DFT results

Co2IN (P3m1, no. 156) by DFT-PBE => magnetization M 0.00 μ_B/atom